DFT results

Formula; System; Functional; Remark; Result
SiMe3Cl adsorbed on bare zinc-blende ZnS(110); coverage 0.82 per nm², intact; r²SCAN+rVV10; this method missed its lab check; adsorbate binding energy E_b (more negative = stronger binding) -0.69 eV
IrH(CO)4 adsorbed on O-precovered Ir(111) with 7.8 O atoms per nm²; 1.03 nm² cell; RPBE//rev-vdW-DF2; "the same calculation in rev-vdW-DF2 missed its lab check on clean surfaces; the layer rearranges into a higher form than its reference, and a lower one may exist; an adsorbed state may be short-lived"; adsorption energy ΔE_ads (exothermic negative) 0.82 eV
AlCl2I/Ni2Al3(10-11) (Al-terminated); -; r²SCAN+rVV10//rev-vdW-DF2; the same calculation in rev-vdW-DF2 missed its lab check; "adsorption energy ΔE_ads (exothermic negative) -2.81 eV; formation energy taking Al(s), HCl(g), HI(g) and H2(g) as the reference states -5.82 eV"
SiI2 adsorbed on Si-terminated Mo3Si(110) precovered with 4.4 Cl per nm²; 1.35 nm² cell; r²SCAN+rVV10//rev-vdW-DF2; the same calculation in rev-vdW-DF2 missed its lab check on clean surfaces; adsorption energy ΔE_ads (exothermic negative) -3.24 eV
Si2Cl6 on the Sc/Si-terminated ScSi(010) surface (c < a < b setting); -; optB88-vdW//rev-vdW-DF2; "the same calculation in rev-vdW-DF2 missed its lab check; some starts fell apart, so it may be short-lived"; "adsorption energy ΔE_ads (exothermic negative) -4.02 eV; ΔE_form with HCl, SiH4 and H2 gases as the energy reference -8.93 eV"
CoCp2 adsorbed on a free monolayer of WSe2; coverage 0.66 per nm², intact; rev-vdW-DF2//r²SCAN+rVV10; "not checked against measurements; the gap nearly closes, so it's sensitive to the cell and method"; adsorbate binding energy E_b (more negative = stronger binding) -0.50 eV
B2H6 adsorbed on a free monolayer of WS2; coverage 0.72 per nm², intact; rev-vdW-DF2//r²SCAN+rVV10; not checked against measurements; adsorbate binding energy E_b (more negative = stronger binding) -0.22 eV
SiH2(NEt2)2 adsorbed on bare Pt(111); coverage 0.60 per nm², intact; r²SCAN+rVV10; "this method missed its lab check; at best metastable, as a reacted form is lower in r2SCAN+rVV10"; adsorbate binding energy E_b (more negative = stronger binding) -1.69 eV
AlH3(N(CH3)3) adsorbed on Al/Ni-terminated NiAl(110) precovered with 1.2 iPr-dad per nm²; 1.64 nm² cell, iPr-dad: 1,4-diisopropyl-1,4-diazabutadiene; r²SCAN+rVV10//rev-vdW-DF2; the same calculation in rev-vdW-DF2 missed its lab check on clean surfaces; adsorption energy ΔE_ads (exothermic negative) -2.25 eV
Hf/N-terminated HfN(100) with adsorbed cyclo-C(CH2)CHCHCHCH; -; r²SCAN+rVV10//rev-vdW-DF2; the same calculation in rev-vdW-DF2 missed its lab check; "adsorption energy ΔE_ads (exothermic negative) -3.90 eV; formation energy relative to CH4(g) and H2(g) 4.94 eV"
GaN(0001) with three F for every four top Ga atoms and adsorbed CF2; coverage 0.95 per nm², intact; HSE06-D3//r²SCAN+rVV10; "not checked against measurements; the slab has an unscreened polarization field; a bond of the surface opens"; adsorbate binding energy E_b (more negative = stronger binding) -1.88 eV
CH4 adsorbed on Si(111), with one F on each top Si atom; coverage 0.87 per nm², intact; RPBE-D3//r²SCAN+rVV10; "not checked against measurements; an idealized termination"; adsorbate binding energy E_b (more negative = stronger binding) -0.10 eV